Calculated properties

At the transition-state theory on optB88-vdW//r2SCAN+rVV10 level, the reaction MoCl5 → MoCl4* + Cl* at a full inhibitor layer of acetic acid (bound by AcOH + OH* → C2H3O2* + H2O; 6.7 per nm²), less one molecule per cell, on a-HfO₂ (6.7 OH/nm²) (in-plane cell area 1.19 nm², pressure of the gas 10 Pa) (remark: not checked against measurements; a higher saddle may lie on the way; an unconfirmed saddle; one patch of a glass that a learned potential made; other bonds change too; the product can fall back, so it assumes a further step that takes 1 s; with estimated vibrations) shows a log10 of net reaction events per site per second at 250 °C, disregarding competing reactions of -23.3, a log10 of net reaction events per site per second at 400 °C, disregarding competing reactions of -18.6 and a log10 of net reaction events per site per second at 550 °C, disregarding competing reactions of -16.7.
At the LDA on r2SCAN+rVV10 geometries level, a vacuum-separated Hf₀.₅Zr₀.₅O₂ (101) slab containing 5 cation planes and constructed from the tetragonal structure (space group P42/nmc) (indexed using lattice parameters 3.6, 3.6 and 5.2 Å, Hf planes alternating with Zr planes, 1 exchange(s) of type O → 2 F per 45 Å² on each of the two surfaces) (remark: not checked against measurements) shows a surface formation energy (mean of both faces, relative to the crystal and free HF and H2O at 0 K) of 0.53 J/m², an E − E_ref (ref.: bulk monoclinic P21/c with isolated HF and H₂O at 0 K) of 232.6 meV per cation, a relative energy of the parent bulk polymorph, referenced to bulk monoclinic P21/c of 84.7 meV per cation, a substitution energy per O replaced with 2 F, relative to the clean slab, with HF as reactant and H₂O as by-product (negative if exothermic) of -2.584 eV and a magnitude of the vacuum-level step across the film of 0.03 eV.
According to transition-state theory on r2SCAN+rVV10 (no better than guessing on published processes), the initial uptake of bis(ethylbenzene)molybdenum after the inhibitor butanal (100 Pa; a full layer wherever it stays) on bare Mo(110) vs. a-SiO₂ (4.1 OH/nm²) (partial pressure of the precursor: 10 Pa) (remark: this method missed its lab check on sticking probabilities; first steps on ideal surfaces, not a film's selectivity; one patch of a glass that a learned potential made; the limits are for a further step that takes 1 s or no time; the slab has a lower form; this approach missed its lab check on selectivity; uptake on Mo(110) may be too high; uptake on SiO2 is rough) has a lower bound on the base-10 logarithm of the uptake rate on Mo(110) relative to SiO₂ at 150 °C of -25.1, a lower bound on the base-10 logarithm of the uptake rate on Mo(110) relative to SiO₂ at 250 °C of -20.4, a lower bound on the base-10 logarithm of the uptake rate on Mo(110) relative to SiO₂ at 350 °C of -17.1, an upper bound on log10 of the uptake-rate ratio, Mo(110) to SiO₂, at 150 °C of -23.6, an upper bound on log10 of the uptake-rate ratio, Mo(110) to SiO₂, at 250 °C of -16.5 and an upper bound on log10 of the uptake-rate ratio, Mo(110) to SiO₂, at 350 °C of -11.7.
At the r2SCAN+rVV10 with PBEsol's Born charges and ε∞ level, rutile-structured TiO₂ with 2 aluminum substituted for titanium and 2 interstitially incorporated hydrogen per 8 formula units (energetically most favorable arrangement found, no external stress, P1 space group, axes of the rutile parent cell with a ≤ b, single-domain fixed-cell response at 0 K) (remark: this method missed its lab check; undoped rutile TiO2 comes out much too soft) shows an isotropic average of the static dielectric tensor of 52.4, an ε_a(0) of 39.4, a total (electronic + ionic) dielectric constant along b of 46.7 and an ε_c(0) of 71.1.
According to r2SCAN, a Se dopant on a N site (Se(N)) in β-Si₃N₄ (N position 2c on the triad axis, defect with net charge +1) has a Se displacement from the ideal lattice site of 0.00 Å.
At the HSE06 on r2SCAN geometries level, an O atom (bonded to 2 In and 1 Ga; 3.17 Å from the defect) at interstitial H (charge -1; as H on metal; nearest metals In at 1.9 Å, In at 2.0 Å, In at 2.8 Å, In at 3.1 Å and In at 3.4 Å) in a-In–Ga–Zn–O with cation ratio In:Ga:Zn = 2:2:1 (remark: such values missed their lab check; a learned potential made the glass; usually not the lowest form at this charge) shows an oxygen-17 quadrupolar coupling C_Q of 3.53 MHz.
At the CCSD(T)//ωB97X-D3(BJ) level, the gas-phase dissociative ionization e⁻ + HfCpCl2 → HfCpCl⁺ + Cl + 2 e⁻ (remark: not checked against measurements) shows a thermodynamic threshold (T = 0 K) of 11.77 eV.
According to LC-ωPBE-D3(BJ)/SMD//B3LYP-D4, H₃PO₄-mediated Si–N bond hydrolysis in Si(NH₂)₃–NHSi(CH₃)₃ (SiCN cluster model) in water (extra explicit waters: 3, etchant: 1 M, mechanism: associative, path: alternative to the lowest found) (remark: this method missed its lab check; ωB97M-V's Si-N barriers are far below those from measured etch rates) has an activation free energy at 25 °C (largest rise from the reactants or any earlier minimum) of 99.5 kJ mol⁻¹.
According to PBEsol, AlN in the wurtzite structure with 25% Mg and 25% Hf cation substitution and with doped and dopant-free cation planes alternating along c (Al₂₄Mg₁₂Hf₁₂N₄₈ supercell, cell shape and volume relaxed to zero stress) (remark: the same calculation in r2SCAN+rVV10 missed its lab check) has an electromechanical coupling factor kt² of 19.1 %.
At the PBEsol on HSE06 geometries level, the model's 2 Ge atoms bonded to three Ge and one H in the Ge in a stack of Al₂O₃ on (001) germanium (remark: atoms' shifts narrowly missed their lab check; one small model of the interface) shows a ⟨ΔE_B⟩ of Ge 2p (initial state, zero at the mean line inside the Ge) of -0.37 eV, a minimum Ge 2p binding energy shift without final-state screening, measured from the average line inside the germanium of -0.46 eV and a max. initial-state Ge 2p BE shift (vs. mean BE in the Ge interior) of -0.29 eV.
According to PBEsol, Ge-doped layered hexagonal GaN with charge-compensating cation vacancies (Ge on 6.25%, vacancies on 2.08% of cation sites), layers held flat (cell and ions relaxed to zero stress, single Ga₄₄Ge₃N₄₈ SQS cell) (remark: the same calculation in HSE06 missed its lab check) has a calculated E_g (counting any defect levels) of 1.19 eV.
According to PBE0-D3(BJ) on r2SCAN+rVV10 geometries, the reaction Si-N + HCl → Si-Cl + H-N of one molecule with one Si-N bond in amorphous SiOCN with 11% H (modelled as Si40O40N18C10H14) (at one 1.69 Å bond picked for a low transition state, with the attacked Si bonded to 2 O and 2 N, and the leaving N to 1 H and 2 Si at angles of 117° and 135° to the bond) (remark: the glass is a bond-switching model; the attacked bond doesn't fully break) has a calculated cell bandgap at the Γ point after the reaction of 6.26 eV.